Task: estimate the ωB97M-V//ωB97X-D3(BJ) result for gaseous NbBr (name: niobium monobromide) (remark: a ground state's spin is unsure).
Answer: ΔE_relax (anion, neutral geometry → anion geometry) -0.13 eV

Task: estimate the r²SCAN-D4//ωB97X-D3(BJ) result for gaseous Os(OH) (name: hydroxoosmium) (remark: not checked against measurements).
Answer: adiabatic ionization potential 8.37 eV, vertical electron affinity (VEA) 0.89 eV, EA (adiabatic) 1.06 eV and vertical photodetachment energy of the anion 1.44 eV

Q: What does ωB97X-D3(BJ) give for the homogeneous gas-phase ligand metathesis WCl₅ + SiH₃N(CH₃)₂ → W(N(CH₃)₂)Cl₄ + SiH₃Cl?
A: The reaction entropy ΔSr (298 K, 1 bar) is -4.1 J/(mol K) and the ZPE correction to ΔH_rxn is 0.0 kJ mol⁻¹.

Q: What does HSE06-D3(BJ)//r²SCAN+rVV10 give for the reaction C2H3O2* + H2O → AcOH + OH* at a full inhibitor layer of acetic acid (bound by AcOH + NH2* → C2H3O2* + NH3; 4.3 per nm²) on non-crystalline Si₃N₄ with 4.3 surface NH₂ and 4.3 surface NH per square nanometer (1.16 nm² surface unit cell) (remark: r2SCAN+rVV10 missed its lab check on layers' densities and losses; its edge-sharing tetrahedra may be unusually reactive; one patch of a glass that a learned potential made; the saddle covers only part of the step; the slab has a lower form; the top comes before the co-reactant splits)?
A: The surface reaction barrier starting from the adsorbed state is 0.98 eV and the apparent activation energy relative to the separated reactants is 0.41 eV.

Task: estimate the RPBE result for a N interstitial defect in Al₃Y [P6₃/mmc, No. 194] (remark: not checked against measurements).
Answer: formation energy above that of the most favorable N site, at the Al-rich extreme where the formation energy of a native defect falls to zero 0.00 eV, formation energy above that of the most favorable N site, at the Y-rich extreme where the formation energy of a native defect falls to zero 0.00 eV and ΔEf relative to the most stable N site (midpoint chemical potentials) 0.00 eV

Q: What does harmonic transition-state theory on optB88-vdW//rev-vdW-DF2 give for W(110): H₂* → 2 H* (remark: the same calculation in rev-vdW-DF2 missed its lab check on barriers)?
A: The log10 kf(200 °C) in s⁻¹ is 12.9, the log10 kf(300 °C) in s⁻¹ is 12.9, the log10 kf(400 °C) in s⁻¹ is 12.9, the 300 °C reverse rate constant per site at unit coverages, log10(k/s⁻¹) is 4.7 and the log10 of the reaction probability per gas-surface collision at 300 °C is 0.0.

Q: What does ωB97M-V/SMD//B3LYP-D4 give for Ge-Ge bond cleavage in Ge(GeH₃)₃-GeH₃ (a cluster model of germanium) by HF₂⁻ in aqueous solution (3 extra explicit H2O, [etchant] = 1 M, direct route, no adduct) (remark: this method missed its lab check)?
A: The E_elec(RC) rel. to isolated reactants is -26.7 kJ mol⁻¹, the relative electronic energy of the bond-cleaved intermediate with a new group on the central atom (separated reactants as zero) is 98.4 kJ mol⁻¹, the relative electronic energy of TS2 (2 H transfers, separated reactants as zero) is 137.0 kJ mol⁻¹ and the relative electronic energy of the product complex (separated reactants set to zero) is -3.9 kJ mol⁻¹.

Q: What does HSE06 give for Si on Al's site next to a vacancy of Al in α-Al2O3 [R-3c] (charge -1, spin 1/2, about C1 symmetry, nucleus: O with 3 Al at 1.87 to 1.99 Å, with the most spin)?
A: The isotropic part of the ¹⁷O hyperfine tensor is -53.5 MHz, the anisotropic ¹⁷O hyperfine coupling constant b (A∥ = a + 2b) is -124 MHz, the e²qQ/h for ¹⁷O is -13.1 MHz, the EFG asymmetry (Vxx − Vyy)/Vzz is 0.21, the N↑ − N↓ in the atom's Voronoi cell is 0.805 electrons and the s contribution to the site's PAW-sphere spin magnetisation is 0.013 electrons.

Task: estimate the binary-encounter-Bethe (BEB) theory on Hartree-Fock orbitals with an ωB97M-V threshold result for gaseous Sb(OMe)3 (name: trimethoxoantimony) (remark: not checked against measurements).
Answer: total electron ionization cross section at 70 eV 16.1 Å², total electron ionization cross section at 100 eV 16.0 Å², total electron ionization cross section at 200 eV 13.2 Å², total electron ionization cross section at 500 eV 7.91 Å² and total electron ionization cross section at 1000 eV 4.84 Å²

Task: estimate the PBEsol result for interstitial C at the asymmetric 35.4° grain boundary (1 -4 1)/(-11 -4 5) (Σ27) in fcc Cu (site ranked 35 of 65 from the most stable by a learned potential, 1.23 solute atoms per nm²) (remark: not checked against measurements).
Answer: binding energy relative to the solute's most stable bulk Cu site, negative when bound -0.47 eV

Q: What does ωB97M-V//ωB97X-D3(BJ) give for the gas-phase dissociative ionization e⁻ + ZnMe(CH2tBu) → Zn(CH2tBu) + CH3⁺ + 2 e⁻ (remark: not checked against measurements)?
A: The 0 K thermochemical limit for the reaction is 12.88 eV.

Task: estimate the PBEsol on r²SCAN geometries result for a Ni atom occupying a Ti lattice site in Ti₅Si₃ [P6₃/mcm, No. 193] (energetically preferred inequivalent site, rich-limit μ set by the bulk elements or by vacancies forming spontaneously, secondary compounds excluded) (remark: not checked against measurements; a lower electronic state may exist).
Answer: Ni impurity formation energy in the Ti-rich limit, referenced to bulk Ni 0.89 eV and Ni impurity formation energy in the Si-rich limit, referenced to bulk Ni -0.45 eV